First-principles data

With PBEsol, we obtain for monoclinic lanthanum lutetium oxide (P2/c) a volume of 14 Å³ per atom.

Calculations on trigonal CrPtGa (P3m1) with HSE06 yield a lowest optical phonon at the zone centre (negative if imaginary) of 62.92 cm⁻¹.

Calculations on tetragonal MgZn4STe4 (I-4m2) (+4.5% strain along [110], no Poisson relaxation) with PBEsol yield a hole mass (harmonic mean over directions) of 0.230 m_e, an energy relative to the unstrained cell of 11.05 meV/atom and a uniaxial stress, positive in tension of 2.971 GPa.

Calculations on tetragonal Sc2NbVO8 (I-4m2) with HSE06 yield a density of 4.057 g/cm³, a mean distance to the nearest neighbour of 1.822 Å, a lattice constant a of 6.833 Å, a lattice constant c of 6.343 Å and a mean distance from the Sc site to its 8 nearest neighbours of 2.279 Å.

Calculations on monoclinic Se2S (P21) (4 GPa) with HSE06+D3 yield a volume of 23 Å³ per atom.

Calculations on In3Cu2Co2Sb3 (P3m1) with PBEsol yield a lowest optical phonon at the zone centre (negative if imaginary) of 51.60 cm⁻¹.

With LAK, we obtain for tetragonal Pt4Cu3Al (I4/mmm) (remark: doubtful: it includes the strain energy of another functional's geometry) an energy of formation of -0.5 eV per atom.

With rVV10, we obtain for C18H4Cl4Sb4S4 (P-1) an energy of formation of 0.2 eV per atom.

Calculations on tetragonal Nb7Sn (I4/mmm) with MACE-MPA-0 (machine-learned potential) yield a volume of 19 Å³ per atom.

Calculations on hexagonal NaTaO2 (P63/mmc) with PBEsol yield a bulk modulus of 166 GPa.

With rMS-RPBEl, we obtain for In5GaSb6 (C222) (+3% biaxial strain in the (010) plane) an energy relative to the unstrained cell of 11.02 meV/atom and a mean in-plane stress, positive in tension of 1.698 GPa.

With SCAN, we obtain for trigonal BaYCu2Ga2 (P-3m1) a calculated band gap of 0.0 eV.

Calculations on AlTaNi2 (P4/mmm) with r2SCAN (remark: doubtful) yield a mean Fermi velocity of 4.571 10⁵ m/s.

Calculations on Al4CO4 (Cmc21) (+1% uniaxial strain along [001]) with PBEsol yield a mean electron mass of 0.38 electron masses.

With PBEsol, we obtain for MgPd3Cu2 (P-3m1) (+1.5% biaxial strain in the (10-10) plane) a reflectance at 589 nm of 62.40 %, a refractive index at 589 nm of 2.282, an extinction coefficient at 589 nm of 3.675, a refractive index at 193 nm of 1.061 and an extinction coefficient at 193 nm of 1.381.

Calculations on CaPdAg (Imma) with SevenNet-0 (machine-learned potential) yield a volume of 20 Å³ per atom.